First-principles data

Na2AlF6 in P-3m1, at 15 GPa | PBEsol | calculated electronic band gap: 0.00 eV
rhombohedral Ge3Si3N8 in R3, #146 | GW (G0W0 from r2SCAN) | calculated electronic band gap: 5.16 eV